Formula & Symmetry & System & Functional & Remark & Separation of the ruthenium–silicon neighbours most extended by the load when sheared to 14% strain [angstrom] & Separation of the ruthenium–silicon neighbours most extended by the load when sheared to 17.5% strain [angstrom] & Separation of the ruthenium–silicon neighbours most extended by the load when sheared to 19.8% strain [angstrom] & Separation of the ruthenium–silicon neighbours most extended by the load when sheared to 21% strain [angstrom] & Separation of the ruthenium–silicon neighbours most extended by the load when sheared to 22.8% strain [angstrom] & Separation of the ruthenium–silicon neighbours most extended by the load when sheared to 24.5% strain [angstrom] \\
\hline
ruthenium monosilicide & Pm-3m & under (110)[1-11] shear, all other stress components relaxed & r²SCAN & past the first instability in r2SCAN & 2.720 & 2.775 & 2.812 & 2.832 & 2.860 & 2.886 \\